Within HSE06-D3(BJ)//r2SCAN+rVV10, the etch step (*O)SiF3 + HCl(g) + H2O(g) → *OH + H2O(g) + SiClF3(g) (HCl breaking the last Si-O back bond, with H2O as the proton's relay; once the site has reacted with 2 HF) on hydroxylated α-cristobalite SiO2(101) (4.9 OH/nm², single silanols) (simulation cell of 1.63 nm²) (remark: r2SCAN+rVV10 missed its lab check on barriers; a higher saddle may lie on the way; the saddle covers only a later part of the step; the saddle covers only part of the step; the saddle may be that of another motion) is found to have a reverse barrier (from the adsorbed products) of 0.34 eV.
C on O's site next to Ti on Hf's site in HfO2 (space group Pca21) (charge +1, spin 1/2, on the O site with 3 Hf at a mean 2.10 Å, about C1 symmetry, nucleus: O with 3 Hf at 2.12 to 2.22 Å and 1 Ti at 2.19 Å, 2.91 Å from the atom with the most spin) was studied in HSE06 (remark: this charge is never the stable one; the electron may be partly the host's own), where its principal ¹⁷O hyperfine value (smallest in size) equals -5.17 MHz, its principal ¹⁷O hyperfine value (middle in size) equals -5.31 MHz, its principal ¹⁷O hyperfine value (largest in size) equals -11.7 MHz and its core-polarization part of the isotropic ¹⁷O hyperfine coupling equals 1.35 MHz.